Simulation summary

Task: estimate the r2SCAN+rVV10 result for Sc2Te3 (P21/m).
Answer: band gap pressure coefficient -96.1 meV/GPa, calculated band gap volume deformation potential 3.66 eV, calculated hydrostatic deformation potential of the lowest direct gap (dE/d ln V) 3.23 eV and bulk modulus (K) 38.1 GPa

Q: What does r²SCAN give for Ca5Sn2P6 (Pbam)?
A: The band gap pressure coefficient is -3.4 meV/GPa, the calculated band gap volume deformation potential is 0.18 eV, the calculated hydrostatic deformation potential of the lowest direct gap (dE/d ln V) is -0.74 eV and the bulk modulus (K) is 54.2 GPa.